Computed values

Ta<sub>2</sub>NbIr<sub>3</sub>Ga<sub>3</sub> (space group #38) was studied in TM, where its D(E) averaged from about 0.2 eV below to about 0.2 eV above E<sub>F</sub> equals 0.374 states/eV per atom.
Ta<sub>6</sub>PdPt (space group #200) (ε_[111] = +1.6%, uniaxial) was studied in HSE06, where its D(E) averaged from about 0.2 eV below to about 0.2 eV above E<sub>F</sub> equals 0.696 states/eV per atom.